Compound, Symmetry, Case, Method, Remark, Result
ZrTa2N, P4/nmm, (001) surface, r2SCAN meta-GGA, -, DFT-r2SCAN adsorption energy of atomic oxygen -0.715 eV
cubic copper diselenide, -, (1 0 0) face, r2SCAN meta-GGA, -, DFT-r2SCAN adsorption energy of atomic oxygen 1.76 eV; ΔE_OOH* (r2SCAN) 4.47 eV; r2SCAN adsorption energy of O relative to that of OOH -2.71 eV
CoFe₂, No. 139, (1 0 3) face, r2SCAN meta-GGA, -, DFT-r2SCAN adsorption energy of atomic oxygen -1.097 eV
AgLaSb₂, No. 129, -, r2SCAN meta-GGA, −1.32 eV on another face, DFT-r2SCAN adsorption energy of atomic oxygen -0.513 eV
Ge₃Hf₃Ti₂, No. 193, (0001) face, r2SCAN meta-GGA, -, DFT-r2SCAN adsorption energy of atomic oxygen -3.776 eV
InNiY, No. 189, (11-21) face, r2SCAN meta-GGA, -, DFT-r2SCAN adsorption energy of atomic oxygen -2.213 eV
Fe₂GeMn, No. 225, (1 1 0) face, r2SCAN meta-GGA, -, DFT-r2SCAN adsorption energy of atomic oxygen -1.504 eV
CaB6, Pm-3m, (111) surface, r2SCAN meta-GGA, -, DFT-r2SCAN adsorption energy of atomic oxygen -1.665 eV